First-principles data

hexagonal SiC (4H, P6₃mc) containing 7.6×10²⁰ Tl atoms/cm³ in place of 1.56% of the C atoms, periodic array of neutral dopants, site beside 4 Si (hexagonal), at the undoped r2SCAN lattice, site symmetry 3m, no spin-orbit coupling | r2SCAN meta-GGA (remark: not checked against measurements; another form is close in energy, and other methods may prefer it) | proportion of the CBM wavefunction residing on Tl: 2.8 % | difference in conduction band edge energy between spin channels (minority minus majority): 0.011 eV